DFT results

| formula | symmetry | functional | electrons per atom (filled shells, Rb 4p) | band centre from the valence band top (filled shells, Rb 4p) [eV] | electrons per atom (filled shells, Br 4p) | band centre from the valence band top (filled shells, Br 4p) [eV] |
|---|---|---|---|---|---|---|
| Rb2MgBr4 | P2_1/m, No. 11 | r2SCAN+rVV10 | 6.0 | -9.08 | 5.7 | -1.00 |